First-principles data

1. AuYTe2 (P3m1): revPBE (remark: doubtful: the gap is so narrow that the bands may be inverted) directionally averaged hole effective mass (harmonic mean) 0.077 mₑ
2. Au₂BiSbS₄ (No. 9): r2SCAN+rVV10 (remark: doubtful: it includes the strain energy of another functional's geometry) ΔE_f -0.18 eV atom⁻¹
3. YGaN2 (Cm): MACE-MPA-0 (machine-learned potential) lowest zone-centre optic mode frequency (negative when imaginary) 59.67 cm^-1
4. HfZr₂MoN₄ (No. 12): DFT (r2SCAN) V/N 11.5 Å3/atom